Calculated properties

Q: What does LDA give for a (110)-oriented L10 CoNi surface (P4/mmm) (5.1 Å thin film)?
A: The density of states N(E) averaged over approximately EF ± 0.2 eV is 1.680 states/eV per atom, the DOS spin polarization near EF is -74.51 % and the maximum site-projected spin moment is 1.813 Bohr magnetons.